Computed values

When a 2D slab of Sn₃S₄Se₂ is calculated with r2SCAN, the theoretical widest gap near the Fermi level is 1.340 eV and the theoretical gap between filled and empty levels is 1.340 eV.